Computed values

With r2SCAN on r2SCAN+rVV10 geometries, we obtain for a C atom (in CH3; bonded to 3 H, and to 3 Ru of the surface) of reacted Pt(MeCp)Me3 (split into C2H6Pt (on Ru), C6H7 (on Ru) and CH3 (on Ru)) on bare Ru(0001) (coverage 0.99 per nm²) (remark: other products may be lower) a ground-state q_Bader(C) of -0.47 e, a Bader charge on C in the core-hole state, including the charge of the hole of -1.19 e and an adsorbate Bader electron gain in the core-hole state (overstates charge transfer) of 0.77.
Calculations on a C atom (in C3H7Cl2Si; bonded to 3 H and C) of reacted Si(nPr)Cl3 (split into C3H7Cl2Si (on O) and Cl (on Si)) on dried a-SiO2 with strained, exposed Si atoms and 1.4 free OH groups per nm² (coverage 0.69 per nm²) with r2SCAN on r2SCAN+rVV10 geometries (remark: one small patch, and a learned potential made the glass; the surface is metastable, as it has a lower form; other products may be lower) yield a ground-state q_Bader(C) of -0.07 e, a Bader charge on C in the core-hole state, including the charge of the hole of -1.07 e and an adsorbate Bader electron gain in the core-hole state (overstates charge transfer) of 0.07.
Calculations on a C atom (in C5HF6O2; bonded to O and 2 C; one of 2 alike) of reacted hexafluoroacetylacetone (enol) (split into C5HF6O2 (on In and Zn) and H (on O)) on bare a-InGaZnO4 (coverage 0.86 per nm²) with r2SCAN on r2SCAN+rVV10 geometries (remark: one small patch, and a learned potential made the glass; other products may be lower) yield a ground-state q_Bader(C) of 0.90 e and a peak-to-peak variation of the initial-state carbon 1s shift among like atoms of 0.05 eV.
With r2SCAN on r2SCAN+rVV10 geometries, we obtain for a C atom (in C5H16NSi2; bonded to 3 H and Si; one of 5 alike) of reacted SiMe3(NHSiMe3) (split into C5H16NSi2 (on Ru) and CH3 (on Ru)) on bare RuAl(110) (coverage 1.00 per nm²) (remark: other products may be lower) a ground-state q_Bader(C) of -0.79 e, a Bader charge on C in the core-hole state, including the charge of the hole of -1.44 e, an adsorbate Bader electron gain in the core-hole state (overstates charge transfer) of 0.48 and a peak-to-peak variation of the initial-state carbon 1s shift among like atoms of 0.54 eV.
Calculations on the C_{Al}–C_{O} pair in alpha-Al2O3 [R-3c, #167] (charge +3, atom: C with 2 O at 1.48 to 1.51 Å, 1 C at 1.49 Å and 1 Al at 2.16 Å, part of the defect) with DFT-r2SCAN yield a C Bader charge q (ground state) of 0.40 e.
With DFT-r2SCAN, we obtain for the C_{i} defect in RuSi [Pm-3m, #221] (most stable site, C next to 2 Si and 4 Ru) a net Bader charge of carbon of -1.96 e and a C Bader volume of 9.7 Å3.
Calculations on a C atom (in C4H10NSi; bonded to 3 H and C; one of 2 alike) of reacted SiH3(NEt2) (split into C4H10NSi (on Ir) and 3 × H (on Ir)) on bare Ir(111) (coverage 0.98 per nm²) with r2SCAN on r2SCAN+rVV10 geometries (remark: other products may be lower) yield a ground-state q_Bader(C) of 0.03 e and a peak-to-peak variation of the initial-state carbon 1s shift among like atoms of 0.13 eV.
With r2SCAN on r2SCAN+rVV10 geometries, we obtain for a C atom (bonded to 2 O and C) of intact adsorbed tBuCOOH on O-covered Mo(110) (0.50 ML, threefold sites, 2×1) (coverage 0.89 per nm²) a ground-state q_Bader(C) of 1.52 e, a Bader charge on C in the core-hole state, including the charge of the hole of 0.34 e and an adsorbate Bader electron gain in the core-hole state (overstates charge transfer) of 0.97.